PBEsol (partly with r2SCAN force constants) + T-matrix and Boltzmann transport predicts that Au on Si's site in 3C-SiC (space group F-43m) (neutral, 3 unpaired electrons, 1e20 defects/cm³) (remark: the same calculation in r2SCAN missed its lab check; leaves out scattering by the defect's spin or reorientation; from a small supercell, whose images affect the defect strongly) has a lattice thermal conductivity κL at 300 K in the mass-only approximation for defect scattering of 162 W/(m K) and a κ_lat at 300 K with the defect modeled as a pure force-constant perturbation of 292 W/(m K).